First-principles data

The reaction Sn-O + H2 → Sn-H + H-O of one molecule with one Sn-O bond in amorphous ZnSnO3 (at one 2 Å bond picked as typical, with the attacked Sn bonded to 5 O, and the leaving O to 2 Sn and 1 Zn at angles of 126° and 132° to the bond) was studied in rev-vdW-DF2 on r²SCAN+rVV10 geometries (remark: not checked against measurements; a learned potential made the glass; the search is unsure in glasses with a metal), where its energy of the molecular precursor state relative to the gas-phase molecule plus the empty glass equals 0.51 eV.

The reaction As-As + HCl → As-Cl + H-As of one molecule with one As-As bond in a-As₂Se₃ (d(As–As) = 2.5 Å for a single typical bond, attacked As: 2 Se, 1 As, leaving As: 2 Se, 1 As, at 89/101° to the bond) was studied in r²SCAN+rVV10 (remark: not checked against measurements; a learned potential made the glass), where its energy of the molecular precursor state relative to the gas-phase molecule plus the empty glass equals 0.20 eV.

The reaction Ge-Se + H2O → Ge-OH + H-Se of one molecule with one Ge-Se bond in a-GeSe (at one 2.47 Å bond picked as typical, with the attacked Ge bonded to 2 Se and 2 Ge, and the leaving Se to 3 Ge at angles of 111° and 116° to the bond) was studied in r²SCAN+rVV10 (remark: not checked against measurements; a learned potential made the glass), where its energy of the molecular precursor state relative to the gas-phase molecule plus the empty glass equals -0.19 eV.